dissociation of adsorbed cyclo[C(CH₂CH₃)(SiCl)CHCHCHCH] into cyclo[C(CH₂CH₃)(Si)CHCHCHCH]* and Cl* on Co/Si-terminated CoSi₂(110) by RPBE//rev-vdW-DF2 (remark: not checked against measurements) → ΔEr (each adsorbed species calculated separately) -0.17 eV
Ru(101̄0) with 4.4 F/nm² on the terrace, etch step *RuO3 + *F → RuO3F(g) (the Ru is an adatom, and takes F from the terrace), 0.92 nm² supercell by rev-vdW-DF2//r2SCAN+rVV10 (remark: not checked against measurements; its electronic state is in doubt; r2SCAN+rVV10's magnetism here may be an artefact; the open-shell product is less sure) → E_rxn to the isolated products 6.16 eV, desorption energy of the product molecule 6.39 eV
zinc-blende ZnSe, Naᵢ diffusion, path: the lowest for long-range travel, charge +1 by DFT (PBEsol) (remark: not checked against measurements) → diffusion energy barrier 0.90 eV, migration volume (positive if pressure raises the barrier) 5.9 Å3, strain derivative of the migration barrier for biaxial strain in the (001) plane (tensile positive) -19 meV/%, smallest signed change in migration barrier per unit tensile strain over all orientations, uniaxial stress along [110] -32 meV/%, (∂Em/∂ε)_max over orientations, uniaxial stress along [110], tension positive 13 meV/%
gaseous Mo(acac)3, name: tris(acetylacetonato)molybdenum by ωB97X-D3(BJ) → centre-to-ligand Mo–O distance 2.098 Å, minimum bond angle θ(O–Mo–O) 86 °, largest oxygen–molybdenum–oxygen bond angle 178 °